DFT-r2SCAN predicts that an O atom (bonded to 3 Ga; 3.26 Å from the defect) at interstitial H (charge +1; as a hydroxyl; nearest metals Ga at 2.4 Å, Ga at 2.5 Å, Ga at 3.0 Å, Ga at 3.1 Å and Ga at 3.2 Å) in Ga2O3 in the amorphous state (remark: not checked against measurements; a learned potential made the glass; without the cell's charged background, about 0.2 eV higher per unit of positive charge; with the core hole its sign may differ) has an initial-state O 1s binding-energy shift (relative to its element's mean in the defect-free film) of 0.24 eV and an initial-state O 1s binding-energy shift (relative to the same atom without the defect) of 0.06 eV.